DFT results

BeCN₂ (space group I4̄m2), (100)-oriented surface, 14.8 Å film by HISS => calculated bandgap energy 5.85 eV
Pt₃S₂Se₂Te₂, nanosheet by DFT-LDA => calculated bandgap energy 0.71 eV
Co₂Ir₂Ru, (0001)-oriented film, about 10 Å thick (on the ordered crystal's own axes), with Rh for the outermost Ir by HSE06 hybrid DFT => calculated bandgap energy 0.00 eV
FeCoNi3 (space group Cmcm) by HSE06 hybrid DFT => calculated bandgap energy 0.00 eV
chloromagnesite (anhydrous magnesium chloride), nanosheet, 1 layer by evGW0@PBEsol (remark: doubtful) => calculated bandgap energy 9.80 eV [observed: bulk MgCl2 (R-3m): band gap 9.2 eV]
MnTa₃ (space group P4/mmm), (110)-oriented surface, 6.6 Å film by BEEF-vdW => calculated bandgap energy 0.00 eV
O₆PbRaTe (space group P312), (112̄0)-oriented surface, 11.0 Å film by GAM => calculated bandgap energy 1.55 eV
ZrRh5Al4, (101) film, about 9 Å thick (on the ordered crystal's own axes), with In for the outermost Al by HSE06 hybrid DFT => calculated bandgap energy 0.00 eV
Co4Ga3Ge (space group P4/mmm), (110) surface, 8.0 Å film by HSE12 => calculated bandgap energy 0.00 eV
BeCdSe2 (space group Pmn21), (100) surface, 7.8 Å film by HISS => calculated bandgap energy 3.53 eV
NTaW (space group P4/nmm) by HSE12s => calculated bandgap energy 0.00 eV
K₅LiSb₂ (space group R3̄m), (101̄0)-oriented surface, 8.6 Å film by HISS => calculated bandgap energy 0.00 eV